Computed values

Compound & Symmetry & Functional & Remark & Result \\
\hline
monoclinic Sc$_{5}$C$_{3}$As & C2/m & r2SCAN & the magnetic order is undecided & largest atomic moment 0.15 μB; magnetisation 0.00 T; size of the spin polarisation at Fermi level 0.00 %; lead of parallel spins over the best other order -4 meV per magnetic atom \\
orthorhombic YPSe$_{3}$ & Pnma & r2SCAN+rVV10 & - & density 4.49 g/cm³; energy above competing phases 126 meV/atom; cohesive energy 4.23 eV/atom \\